DFT results

Q: What does r2SCAN+rVV10 give for a single GeS sheet adopting the SnS crystal structure (at +4% biaxial strain, uniform polarization reversal at fixed lattice, s is the path length over all atoms) (remark: not checked against measurements)?
A: The energy relative to the start at s = 0.26 Å is 109.6 meV per 4-atom cell, the energy relative to the start at s = 0.57 Å is 453.8 meV per 4-atom cell, the energy relative to the start at s = 0.86 Å is 671.7 meV per 4-atom cell, the energy relative to the start at s = 1.32 Å is 350.7 meV per 4-atom cell and the energy relative to the start at s = 1.71 Å is 227.6 meV per 4-atom cell.